DFT results

[r²SCAN+rVV10 with HSE06 band edges] Fm-3m Cu(100) on I4/mmm Sr2TiO4(001) (remark: this method failed a lab check: a barrier's change between two metals on one substrate): ΦBn = 0.798 eV, ΦBp = 2.74 eV
[r²SCAN+rVV10 with HSE06 band edges] P63/mmc Dy(10-10) on P-4m2 AlGaAs2(100) [zincblende (110)] (remark: this method failed a lab check: a barrier's change between two metals on one substrate; 4f levels left out): ΦBn = 0.838 eV, ΦBp = 0.912 eV
[r²SCAN with hybrid band edges] GaN–a-AlLuO3 interface (remark: a learned potential made the glass; this method failed a lab check: barrier for electrons): conduction-edge offset (AlLuO3 minus GaN) = 1.91 eV
[r²SCAN+rVV10 with HSE06 band edges] InTe(100) on ferroelectric orthorhombic ZrO2(100) (remark: this method failed a lab check: a barrier's change between two metals on one substrate): ΦBn = 1.75 eV, ΦBp = 3.75 eV
[r²SCAN+rVV10 with HSE06 band edges] Cmcm ZrSi2(021) on F-43m ZnSe(110) (remark: this method failed a lab check: a barrier's change between two metals on one substrate): ΦBn = 0.558 eV, ΦBp = 1.78 eV
[r²SCAN+rVV10 with HSE06 band edges] Pt(111) on HfSe2(0001), fit 2 (remark: this method failed a lab check: a barrier's change between two metals on one substrate): ΦBn = 0.239 eV, ΦBp = 0.760 eV
[r²SCAN+rVV10 with HSE06 band edges] Ag(111) on NdAlO3(0001), fit 4 (remark: this method failed a lab check: a barrier's change between two metals on one substrate; 4f levels left out): ΦBn = 1.47 eV, ΦBp = 4.21 eV
[r²SCAN+rVV10 with HSE06 band edges] Al(100) on ZnO(10-10) (remark: this method failed a lab check: a barrier's change between two metals on one substrate): ΦBn = -0.168 eV, ΦBp = 2.69 eV; vs experiment: Al on ZnO: Schottky barrier for electrons 0 eV (single crystal, nonpolar face, vacuum-cleaved)
[r²SCAN+rVV10 with HSE06 band edges] Pt(111) on MgB9N(0001) (remark: this method failed a lab check: a barrier's change between two metals on one substrate): ΦBn = 1.26 eV, ΦBp = 1.09 eV
[r²SCAN+rVV10 with HSE06 band edges] PtSi(011) on hexagonal CdS(10-10) (remark: this method failed a lab check: a barrier's change between two metals on one substrate): ΦBn = -0.168 eV, ΦBp = 2.36 eV
[r²SCAN with HSE06 band edges] Cu on BP(001) (remark: this method failed a lab check: a barrier's change between two contacts on one III–V crystal; this method failed a lab check: a barrier's change between two nitrides or other such compounds on Si or Ge): ΦBn = 1.17 eV, ΦBp = 0.780 eV
[r²SCAN+rVV10 with HSE06 band edges] TbAs(100) on Ag2ZnSnS4(001) (remark: this method failed a lab check: a barrier's change between two metals on one substrate; 4f levels left out): ΦBn = 0.314 eV, ΦBp = 1.01 eV